Simulation summary

Calculations on a surface Al atom (bonded to 3 O, and to N of the adsorbate; 0.4 Å above the adsorbate-free surface's top heavy atom; one of 3 alike) beside intact adsorbed Al(NMe2)3 on bare α-Al2O3 (0001) substrate (surface coverage 0.73 nm⁻²) with HSE06 ΔSCF on r2SCAN+rVV10 geometries (remark: its lab check passed, but had no case like this; partly dissociated, with a bond stretched by over 18%; its calibration, in a metal, may not carry over) yield a BE(Al 2p3/2) relative to E_vac of the surface prior to adsorption (single-line experimental calibration) of 78.29 eV.

With HSE06 ΔSCF on r2SCAN+rVV10 geometries, we obtain for an Al atom (bonded to O and 2 C, and to O of the surface) of intact adsorbed AlMe2(OiPr) on pristine MgO(100) (surface coverage 0.71 nm⁻²) (remark: its lab check passed, but had no case like this; its calibration, in a metal, may not carry over) a BE(Al 2p3/2) relative to E_vac of the surface prior to adsorption (single-line experimental calibration) of 77.16 eV.

Calculations on a surface Al atom (bonded to 9 Al, and to Co of the adsorbate; 0.1 Å above the adsorbate-free surface's top heavy atom) beside the adsorbed product of the step CoCp2 → Co(C5H5)* + C5H5* on bare (111)-oriented aluminum surface (surface coverage 0.91 nm⁻²) with RPBE ΔSCF on r2SCAN+rVV10 geometries (remark: its lab check passed, but had no case like this; the product may have lower forms) yield a BE(Al 2p3/2) relative to the Fermi edge with single-line experimental calibration of 72.83 eV and an Al 2p3/2 binding energy shift relative to the substrate peak of 0.19 eV.

Calculations on a surface Al atom (bonded to F and 3 N; 1.8 Å below the adsorbate-free surface's top heavy atom) beside reacted ZnEt2 (split into C2H5Zn (on F) and C2H5 (on Al)) on F/AlN(0001) at θ = 0.75 F per surface Al (surface coverage 1.00 nm⁻²) with r2SCAN ΔSCF on r2SCAN+rVV10 geometries (remark: its lab check passed, but had no case like this; the slab has an unscreened polarization field; the slab's own field lowers the top's lines by roughly 0.55 eV against the substrate's; its calibration, in a metal, may not carry over; other products may be lower) yield a BE(Al 2p3/2) relative to E_vac of the surface prior to adsorption (single-line experimental calibration) of 80.01 eV.

With PBEsol ΔSCF on r2SCAN+rVV10 geometries, we obtain for an Al atom (in AlCl; bonded to Cl, and to 3 N of the surface) of reacted AlCl3 (split into AlCl (on N) and 2 × Cl (on Si)) on β-Si3N4 (10-10) surface without adsorbates (surface coverage 0.76 nm⁻²) (remark: its lab check passed, but had no case like this; its calibration, in a metal, may not carry over; other products may be lower) a BE(Al 2p3/2) relative to E_vac of the surface prior to adsorption (single-line experimental calibration) of 80.06 eV.

Calculations on an Al atom (in C2H5Al; bonded to C, and to 3 O of the surface) of the adsorbed product of the step O-H* + O-AlEt2* → (O)2AlEt* + C2H6 (earlier: AlEt3 monomer binds at O-H and loses Et as C2H6) on hexagonal La2O3(0001) hydroxylated to 10.0 OH groups/nm² (surface coverage 0.83 nm⁻²) with r2SCAN ΔSCF on r2SCAN+rVV10 geometries (remark: its lab check passed, but had no case like this; one of several forms of this termination; the surface is metastable, as it has a lower form; its calibration, in a metal, may not carry over; the product may have lower forms; a little less sure, as it converged slowly) yield a BE(Al 2p3/2) relative to E_vac of the surface prior to adsorption (single-line experimental calibration) of 76.12 eV.

With PBEsol ΔSCF on r2SCAN+rVV10 geometries, we obtain for an Al atom (in C2H6Al; bonded to 2 C, and to 2 Si and 2 Ti of the surface) of reacted AlHMe2 (split into C2H6Al (on Si and Ti) and H (on Si and Ti)) on bare (001) surface of C54-TiSi2 (surface coverage 0.64 nm⁻²) (remark: its lab check passed, but had no case like this; the thin slab distorts; the surface is metastable, as it has a lower form; its calibration, in a metal, may not carry over; other products may be lower) a BE(Al 2p3/2) relative to the Fermi edge with single-line experimental calibration of 72.62 eV.

With HSE06 ΔSCF on r2SCAN+rVV10 geometries, we obtain for an Al atom (in C4H10Al; bonded to 2 C, and to 2 O of the surface) of reacted AlEt3 (split into C4H10Al (on Hf and O) and C2H5 (on Hf)) on clean (001)-oriented monoclinic HfO2 surface (surface coverage 0.95 nm⁻²) (remark: its lab check passed, but had no case like this; the surface is metastable, as it has a lower form; its calibration, in a metal, may not carry over; other products may be lower) a BE(Al 2p3/2) relative to E_vac of the surface prior to adsorption (single-line experimental calibration) of 78.48 eV.

Calculations on an Al atom (in C2H6Al; bonded to 2 C, and to 2 O of the surface) of the adsorbed product of the step O-H* + AlMe3 → O-AlMe2* + CH4 on OH/H-terminated Ge(100)-(2×1) (one of each per dimer, all OH on the same side of the dimer row) (surface coverage 0.78 nm⁻²) with HSE06 ΔSCF on r2SCAN+rVV10 geometries (remark: its lab check passed, but had no case like this; its calibration, in a metal, may not carry over; the product may have lower forms) yield a BE(Al 2p3/2) relative to E_vac of the surface prior to adsorption (single-line experimental calibration) of 77.26 eV.

With HSE06 ΔSCF on r2SCAN+rVV10 geometries, we obtain for an Al atom (in C2H6Al; bonded to 2 C, and to 2 As of the surface) of the adsorbed product of the step AlMe3 → AlMe2* + Me* on pristine InAs(110) (surface coverage 0.64 nm⁻²) (remark: its lab check passed, but had no case like this; its calibration, in a metal, may not carry over; the product may have lower forms) a BE(Al 2p3/2) relative to E_vac of the surface prior to adsorption (single-line experimental calibration) of 77.80 eV.